DFT results

Q: What does r²SCAN+rVV10 give for platinum dibismuthide (I4/mmm)?
A: The net spin moment is 0.00 μB/atom.

Q: What does r2SCAN meta-GGA give for Mn2Au2OS3 (P-6m2)?
A: The bulk modulus B0 is 85 GPa.

Q: What does r2SCAN meta-GGA give for an interstitial hydrogen atom in PtZnSn (F-43m)?
A: The single-atom hydrogen binding energy in the host is -0.62 eV, the volume change on inserting one H atom is 4.5 Å^3 and the H-induced change in net cell magnetic moment (one atom added) is 0.00 Bohr magnetons.

Task: estimate the r2SCAN meta-GGA result for MnAuCd (I4mm).
Answer: mass per unit volume 11.28 g/cc, crystal binding energy relative to isolated atoms 2.75 eV/atom and density of states at the Fermi energy 0.214 per eV per atom

Q: What does r2SCAN meta-GGA give for BeScAlO4 (Pnma)?
A: The modulus of rigidity is 82 GPa and the elastic modulus is 213 GPa.

Q: What does r2SCAN meta-GGA give for MoMn7As4 (P4mm)?
A: The net spin moment is 0.00 μB/atom.

Task: estimate the r2SCAN meta-GGA result for BeThPO4N (P21/c).
Answer: cell volume per atom 11.5 A^3/atom

Task: estimate the r2SCAN meta-GGA result for BaHfN2 (Pna21).
Answer: r2SCAN high-frequency relative permittivity 5.62